Crystal	Symmetry	Theory	Remark	Total magnetic moment per atom [Bohr magnetons per atom]
Sb2F7	P21/m	r2SCAN+rVV10	-	0.00
trigonal Fe₄Ge₃	P-3m1, trigonal	r2SCAN meta-GGA	the magnetic order is undecided	0.70